Computed values

[DFT (r2SCAN)] amorphous InGaZnO4 generated with a cooling rate of 3 K/ps, Zn atom (bonded to 4 O at 1.87 to 2.10 Å), quenched structure 1, no defects (remark: such values missed their lab check; a learned potential made the glass): C_Q(⁶⁷Zn) = 24.2 MHz, EFG asymmetry parameter η = 0.67